DFT results

r²SCAN gives HfTi5Rh6 [Immm] a volume per atom of 15.1 Å³ per atom.
r²SCAN predicts that EuNi5P3 (europium nickel phosphide) [Cmcm] has a formation energy per atom of -0.81 eV per atom.
r²SCAN predicts that Ho2PdGe6 (holmium palladium germanide) [Amm2] has a reflectance at a wavelength of 450 nm of 56 %, a reflectance at a wavelength of 550 nm of 60 %, a reflectance at a wavelength of 633 nm of 61 % and a reflectance at a wavelength of 650 nm of 61 %.
r²SCAN gives the La-Ni compound La7Ni3 [P6_3mc] a mean Bader basin volume V_Bader of La of 29.7 Å3 and a mean Bader basin volume V_Bader of Ni of 25.5 Å3.